DFT results

Crystal; Space group; Case; Method; Remark; Result
rhombohedral niobium tungsten aluminum nitride (NbW3Al2N6); R3, no. 146; C atom occupying a N lattice site (CN) (site 3 of 4), doped with 5.56% carbon; MGGAC; doubtful: the cells may differ in a second way, such as a distortion that only some of them made, so their differences needn't come from the stated change; DOS within ~0.4 eV of EF 0.232 states/eV per atom
cubic hafnium antimonide (HfSb); P2_13, no. 198; Zr atom occupying a Hf lattice site (ZrHf), on 1 of 16 sublattice sites; hybrid DFT (HSE06); -; DOS within ~0.4 eV of EF 0.344 states/eV per atom
tetragonal Ba2CuGe2O7; P-42_1m, no. 113; (100) surface plane, slab thickness = 12.7 Å; SOGGA; doubtful: it includes the strain energy of another functional's geometry; surface energy 1.37 J/m2
cubic Sr2SiGeS6; Fm-3m, no. 225; -; hybrid DFT (HSE06); -; formation energy -0.83 eV per atom
tetragonal Ir8Al intermetallic; I4/mmm, no. 139; (001) surface plane, slab thickness = 3.8 Å; DFT (PBEsol); -; electron work function 5.51 eV
rhombohedral neptunyl(VI) fluoride (NpO2F2); R-3m, no. 166; 2D slab, layer count 1; rVV10; -; IP 7.41 eV
triclinic Sn3Ge5SeTe7; P1, no. 1; S atom occupying a Te lattice site (STe) (site 2 of 7), on 1 of 14 sublattice sites; DFT (LDA); -; energy of substitution -0.30 eV
hexagonal SrMg6Zn4 intermetallic; P-6m2, no. 187; neutral native Mg interstitial (Mg_i), 33-atom cell, μi = μi(pure element); hybrid DFT (HSE06); doubtful: it includes the strain energy of another functional's geometry; E_f 1.98 eV